Calculated properties

| crystal | space group | case | theory | ionization energy [eV] |
|---|---|---|---|---|
| (010)-oriented delta-O7Si2Y2 surface | Pnma | Y-terminated, with 2 O beneath, from the bulk band edges | HSE06 | 5.28 |